Calculated properties

When EuMg2As2 [P-3m1] is calculated with DFT (PBE), the formation energy is -0.97 eV per atom.

When Mg3Sn2P4Te [P1] is calculated with r2SCAN meta-GGA, the volume is 26.5 Å³ per atom.

When Ar2AgBiF6 [Fm-3m] is calculated with r2SCAN meta-GGA, the density is 4.91 g/cm³ and the cohesive energy is 2.53 eV/atom.

We ran r2SCAN meta-GGA on Li5OCl3 [P4/mmm] and found that its density is 2.06 g/cm³, its energy above competing phases is 14 meV/atom and its cohesive energy is 3.65 eV/atom.

We ran r2SCAN meta-GGA on PrMg6Pt3 [Amm2] and found that its volume is 21.1 Å³ per atom.

We ran G0W0 with the Bethe-Salpeter equation (from r²SCAN) on Ca2SiB2O7 [P-421m] and found that its energy of the lowest direct exciton by G0W0 and the Bethe-Salpeter equation is 8.43 eV and its theoretical binding energy of the exciton that the optical gap counts is 0.80 eV.

When MnZrCl6 [R-3] is calculated with r²SCAN+U, the largest atomic moment is 4.50 μB, the magnetisation is 0.00 T and the lead of parallel spins over the best other order is -2 meV per magnetic atom.

We ran r²SCAN+U on LiMnRe3O12 [P1] and found that its density is 3.72 g/cm³ and its energy above competing phases is 16 meV/atom.

When Si3N4 (silicon nitride) [Pbam] is calculated with r2SCAN meta-GGA, the density is 3.02 g/cm³, the energy above competing phases is 43 meV/atom and the cohesive energy is 5.98 eV/atom. When Si3N4 (amorphous) is measured, the density is 3.1 g/cm³ (298 K). When Si3N4 (hexagonal) is measured, the cohesive energy is 5.93 eV per atom (atomization energy from thermochemical data at 298 K).

When Ta4V3W6Al3 [Pmm2] is calculated with r2SCAN meta-GGA, the bulk modulus is 227 GPa.

We ran r2SCAN meta-GGA on La10Co2Si5 [I422] and found that its formation energy is -0.48 eV per atom.

We ran r²SCAN+rVV10 on FePS4 [P-42m] and found that its formation energy is -0.28 eV per atom.